Computed values

* BaIn2Sn4 in Cmmm, 119Sn Mössbauer spectrum: r2SCAN meta-GGA site-averaged isomer shift δ<sub>IS</sub> (CaSnO<sub>3</sub> or SnO<sub>2</sub> reference) 2.43 mm/s
* Ba<sub>4</sub>GaSn<sub>3</sub> in No. 25, 119Sn Mössbauer resonance: r2SCAN meta-GGA site-averaged isomer shift δ<sub>IS</sub> (CaSnO<sub>3</sub> or SnO<sub>2</sub> reference) 2.00 mm/s
* Sr<sub>2</sub>Ag<sub>4</sub>Sn<sub>3</sub>Bi in No. 115, 119Sn Mössbauer resonance: r2SCAN meta-GGA site-averaged isomer shift δ<sub>IS</sub> (CaSnO<sub>3</sub> or SnO<sub>2</sub> reference) 2.07 mm/s
* BiSn<sub>5</sub>Te<sub>4</sub> in No. 139, 119Sn Mössbauer resonance: r²SCAN+rVV10 site-averaged isomer shift δ<sub>IS</sub> (CaSnO<sub>3</sub> or SnO<sub>2</sub> reference) 3.28 mm/s
* Sn<sub>4</sub>SeBr<sub>6</sub> in No. 8, 119Sn Mössbauer resonance: r²SCAN+rVV10 site-averaged isomer shift δ<sub>IS</sub> (CaSnO<sub>3</sub> or SnO<sub>2</sub> reference) 3.86 mm/s
* Sr<sub>2</sub>Pd<sub>9</sub>Sn<sub>4</sub> in No. 164, 119Sn Mössbauer resonance: r2SCAN meta-GGA site-averaged isomer shift δ<sub>IS</sub> (CaSnO<sub>3</sub> or SnO<sub>2</sub> reference) 1.65 mm/s
* MgSn4As5 in P3m1, 119Sn Mössbauer spectrum: r²SCAN+rVV10 site-averaged isomer shift δ<sub>IS</sub> (CaSnO<sub>3</sub> or SnO<sub>2</sub> reference) 2.28 mm/s
* Sn<sub>3</sub>PSe<sub>2</sub> in No. 139, 119Sn Mössbauer resonance: r²SCAN+rVV10 site-averaged isomer shift δ<sub>IS</sub> (CaSnO<sub>3</sub> or SnO<sub>2</sub> reference) 3.22 mm/s
* Sr<sub>2</sub>Pd<sub>4</sub>AgSn<sub>3</sub> in No. 115, 119Sn Mössbauer resonance: r2SCAN meta-GGA site-averaged isomer shift δ<sub>IS</sub> (CaSnO<sub>3</sub> or SnO<sub>2</sub> reference) 1.85 mm/s
* La<sub>2</sub>NiPt<sub>4</sub>Sn<sub>3</sub> in No. 115, 119Sn Mössbauer resonance: r2SCAN meta-GGA site-averaged isomer shift δ<sub>IS</sub> (CaSnO<sub>3</sub> or SnO<sub>2</sub> reference) 1.58 mm/s
* ordered Sr<sub>0.5</sub>Ca<sub>0.5</sub>SnP in No. 99, 119Sn Mössbauer resonance: r²SCAN+rVV10 site-averaged isomer shift δ<sub>IS</sub> (CaSnO<sub>3</sub> or SnO<sub>2</sub> reference) 2.28 mm/s
* SrFe<sub>4</sub>Sn<sub>6</sub> in No. 42, 119Sn Mössbauer resonance: r2SCAN meta-GGA site-averaged isomer shift δ<sub>IS</sub> (CaSnO<sub>3</sub> or SnO<sub>2</sub> reference) 2.20 mm/s
* Ca2RhPt3Sn4 in P-4m2, 119Sn Mössbauer spectrum: r2SCAN meta-GGA site-averaged isomer shift δ<sub>IS</sub> (CaSnO<sub>3</sub> or SnO<sub>2</sub> reference) 1.62 mm/s
* Ca<sub>2</sub>Rh<sub>2</sub>ZnSn<sub>3</sub> in No. 8, 119Sn Mössbauer resonance: r2SCAN meta-GGA site-averaged isomer shift δ<sub>IS</sub> (CaSnO<sub>3</sub> or SnO<sub>2</sub> reference) 1.80 mm/s
* SrPtAuSn<sub>2</sub> in No. 129, 119Sn Mössbauer resonance: r2SCAN meta-GGA site-averaged isomer shift δ<sub>IS</sub> (CaSnO<sub>3</sub> or SnO<sub>2</sub> reference) 1.78 mm/s
* Sc<sub>2</sub>Sn<sub>5</sub> in No. 59, 119Sn Mössbauer resonance: r2SCAN meta-GGA site-averaged isomer shift δ<sub>IS</sub> (CaSnO<sub>3</sub> or SnO<sub>2</sub> reference) 2.18 mm/s
* La<sub>3</sub>Ir<sub>2</sub>Sn<sub>7</sub> in No. 65, 119Sn Mössbauer resonance: r2SCAN meta-GGA site-averaged isomer shift δ<sub>IS</sub> (CaSnO<sub>3</sub> or SnO<sub>2</sub> reference) 1.99 mm/s
* Sr2ScMg3Sn4 in P-4m2, 119Sn Mössbauer spectrum: r2SCAN meta-GGA site-averaged isomer shift δ<sub>IS</sub> (CaSnO<sub>3</sub> or SnO<sub>2</sub> reference) 2.01 mm/s
* CoNi<sub>2</sub>Sn<sub>4</sub> in No. 166, 119Sn Mössbauer resonance: r2SCAN meta-GGA site-averaged isomer shift δ<sub>IS</sub> (CaSnO<sub>3</sub> or SnO<sub>2</sub> reference) 1.91 mm/s
* Tl<sub>2</sub>Sn<sub>3</sub>Se<sub>6</sub> in No. 12, 119Sn Mössbauer resonance: r²SCAN+rVV10 site-averaged isomer shift δ<sub>IS</sub> (CaSnO<sub>3</sub> or SnO<sub>2</sub> reference) 2.31 mm/s
* PtSn6Sb in C2/m, 119Sn Mössbauer spectrum: r2SCAN meta-GGA site-averaged isomer shift δ<sub>IS</sub> (CaSnO<sub>3</sub> or SnO<sub>2</sub> reference) 2.37 mm/s
* Y<sub>4</sub>Zr<sub>2</sub>Sn<sub>3</sub>N<sub>3</sub> in No. 15, 119Sn Mössbauer resonance: r2SCAN meta-GGA site-averaged isomer shift δ<sub>IS</sub> (CaSnO<sub>3</sub> or SnO<sub>2</sub> reference) 2.09 mm/s
* Ca<sub>2</sub>CoRhSn<sub>4</sub> in No. 38, 119Sn Mössbauer resonance: r2SCAN meta-GGA site-averaged isomer shift δ<sub>IS</sub> (CaSnO<sub>3</sub> or SnO<sub>2</sub> reference) 1.87 mm/s
* KSnS<sub>4</sub> in No. 14, 119Sn Mössbauer resonance: r²SCAN+rVV10 site-averaged isomer shift δ<sub>IS</sub> (CaSnO<sub>3</sub> or SnO<sub>2</sub> reference) 1.28 mm/s
* Sr2Pd2Sn3 in C2/m, 119Sn Mössbauer spectrum: r2SCAN meta-GGA site-averaged isomer shift δ<sub>IS</sub> (CaSnO<sub>3</sub> or SnO<sub>2</sub> reference) 1.99 mm/s
* monoclinic Li<sub>2</sub>SnO<sub>3</sub>, 119Sn Mössbauer resonance: r2SCAN meta-GGA site-averaged isomer shift δ<sub>IS</sub> (CaSnO<sub>3</sub> or SnO<sub>2</sub> reference) 0.21 mm/s
* CoInSn<sub>3</sub> in No. 12, 119Sn Mössbauer resonance: r2SCAN meta-GGA site-averaged isomer shift δ<sub>IS</sub> (CaSnO<sub>3</sub> or SnO<sub>2</sub> reference) 2.32 mm/s
* ordered LaNi<sub>2</sub>Sn<sub>1.5</sub>Ge<sub>0.5</sub> in No. 115, 119Sn Mössbauer resonance: r2SCAN meta-GGA site-averaged isomer shift δ<sub>IS</sub> (CaSnO<sub>3</sub> or SnO<sub>2</sub> reference) 1.72 mm/s
* Hf<sub>2</sub>NiPdSn<sub>2</sub> in No. 6, 119Sn Mössbauer resonance: r2SCAN meta-GGA site-averaged isomer shift δ<sub>IS</sub> (CaSnO<sub>3</sub> or SnO<sub>2</sub> reference) 1.47 mm/s
* ordered SnSe<sub>1.5</sub>S<sub>0.5</sub> in No. 2, 119Sn Mössbauer resonance: r²SCAN+rVV10 site-averaged isomer shift δ<sub>IS</sub> (CaSnO<sub>3</sub> or SnO<sub>2</sub> reference) 1.28 mm/s
* SrSn<sub>4</sub>Se<sub>6</sub> in No. 1, 119Sn Mössbauer resonance: r²SCAN+rVV10 site-averaged isomer shift δ<sub>IS</sub> (CaSnO<sub>3</sub> or SnO<sub>2</sub> reference) 2.91 mm/s
* Ca2Pt4GaSn3 in P-4m2, 119Sn Mössbauer spectrum: r2SCAN meta-GGA site-averaged isomer shift δ<sub>IS</sub> (CaSnO<sub>3</sub> or SnO<sub>2</sub> reference) 1.60 mm/s